{"formula": "HfTeS", "sg": "C2/m", "case": "temperature: 600, bands: hse06", "xc": "Boltzmann transport at a constant relaxation time (r2SCAN's bands fitted to HSE06's, with spin-orbit coupling)", "thermopower of the undoped material at 600 K [μV/K]": -13}